Formula	Symmetry	Theory	Result
MgMn₄O₈	#2	r2SCAN+U	maximum magnetic moment on an individual atom 3.30 μB; saturation magnetisation μ_0M_s 0.00 T; energy change from FM to the most stable non-FM ordering -22 meV per magnetic atom
copper zinc tin sulfide	#121	an optimally tuned hybrid (PBE-based)	tuned fraction of short-range exact exchange 25.8 %; second central moment of the Wannier function used in the tuning procedure 0.82 Å²